First-principles data

compound & space group & system & method & result \\
\hline
Ba2YAuO6 & Fm-3m & - & r²SCAN & lowest zone-centre optic mode frequency (negative when imaginary) 61.27 cm-1; mean high-frequency relative permittivity 5.243; direction-averaged n(0) 2.290; ne − no 0.000 \\
MgHgBeS3 & Imm2 & under biaxial strain of -4.5% in the (001) plane, other dimensions fixed & HSEsol+SOC & lowest zone-centre optic mode frequency (negative when imaginary) 11.49 cm-1 \\
Hf2WGa3 & R-3m & same cell size and shape as Hf2WAl3 & GGA-PBEsol & lowest zone-centre optic mode frequency (negative when imaginary) 66.53 cm-1 \\
YInOSe2 & P4/nmm & - & MACE-MPA-0 (machine-learned potential) & lowest zone-centre optic mode frequency (negative when imaginary) 27.33 cm-1 \\
Cs4H4TeS3 & Cm & same cell size and shape as Rb4H4TeS3 & HSE & lowest zone-centre optic mode frequency (negative when imaginary) 21.23 cm-1 \\
Ba2CaO3 & C2/c & - & GGA-PBEsol & lowest zone-centre optic mode frequency (negative when imaginary) 45.24 cm-1; mean high-frequency relative permittivity 4.070; direction-averaged n(0) 2.017 \\
MgAuZn2 & I4/mmm & - & HSE & lowest zone-centre optic mode frequency (negative when imaginary) 104.2 cm-1 \\
CaMnSe2O8 & C2/m & - & CHGNet 0.3.0 (machine-learned potential) & lowest zone-centre optic mode frequency (negative when imaginary) 73.88 cm-1 \\
Hf2PtS4Se2 & P3m1 & - & PET-OMat-S+D3(BJ) (machine-learned potential) & lowest zone-centre optic mode frequency (negative when imaginary) 23.78 cm-1 \\
Sn5Si2C & P3m1 & - & GGA-PBEsol & lowest zone-centre optic mode frequency (negative when imaginary) 30.42 cm-1 \\
Mg2AgInSe4 & I-42m & (100) in-plane biaxial strain of -1.5% & PET-OMat-S (machine-learned potential) & lowest zone-centre optic mode frequency (negative when imaginary) 43.66 cm-1 \\
CaZn3Ge & P4mm & - & GGA-PBEsol & lowest zone-centre optic mode frequency (negative when imaginary) 68.67 cm-1; phonon-limited in-plane resistivity ρab at 300 K 15.29 uOhm cm; c-axis ρe-ph at 300 K 14.62 uOhm cm; λ 0.375; average distance an electron travels between collisions at 300 K 11.85 nm \\
CsIrTe2 & R-3m & +1.5% uniaxial strain along [0001] & r²SCAN & lowest zone-centre optic mode frequency (negative when imaginary) 47.20 cm-1; mean high-frequency relative permittivity 10.76; direction-averaged n(0) 3.280 \\
Bi2AsN & P4/mmm & - & PET-OMat-S (machine-learned potential) & lowest zone-centre optic mode frequency (negative when imaginary) -273.8 cm-1 \\
Rb4TeSeS4 & Cm & same cell size and shape as Cs4TeSeS4 & GGA-PBEsol & lowest zone-centre optic mode frequency (negative when imaginary) 36.18 cm-1 \\
K3NaN4Br2 & Cm & on the lattice of K3NaN4Cl2 & PET-MAD-S 1.6 (machine-learned potential) & lowest zone-centre optic mode frequency (negative when imaginary) 60.83 cm-1 \\
orthorhombic Cu2GeSe3 & Imm2 & +0.5% biaxial strain in the (010) plane & r²SCAN & lowest zone-centre optic mode frequency (negative when imaginary) 53.83 cm-1 \\
AgMg2GaTe4 & I-42m & - & PET-OMat-S (machine-learned potential) & lowest zone-centre optic mode frequency (negative when imaginary) 37.82 cm-1; mean κ_lat (T = 300 K) 2.451 W m⁻¹ K⁻¹; phonon thermal conductivity κph in the plane normal to c at 300 K 2.451 W m⁻¹ K⁻¹; κL,c(300 K) 2.451 W m⁻¹ K⁻¹; directionally averaged lattice thermal conductivity at 300 K without isotope scattering 2.484 W m⁻¹ K⁻¹ \\
NaRhTe2 & R-3m & - & GGA-PBEsol & lowest zone-centre optic mode frequency (negative when imaginary) 92.28 cm-1 \\
Mn2OsSi & Pmmm & - & MACE-MPA-0 (machine-learned potential) & lowest zone-centre optic mode frequency (negative when imaginary) 50.46 cm-1 \\
L21 MnCo2Al & - & - & GGA-PBEsol & lowest zone-centre optic mode frequency (negative when imaginary) 246.1 cm-1 \\
Cu7Si & Fm-3m & uniaxially strained by +1% along [110], zero transverse strain & PET-OMAD-S (machine-learned potential) & lowest zone-centre optic mode frequency (negative when imaginary) 86.37 cm-1 \\
Fe2CuAl3 & P4/mmm & +0.75% [110] uniaxial strain & PET-OMat-S (machine-learned potential) & lowest zone-centre optic mode frequency (negative when imaginary) 138.5 cm-1 \\
RePt3 & I4/mmm & - & HISS & lowest zone-centre optic mode frequency (negative when imaginary) 118.8 cm-1 \\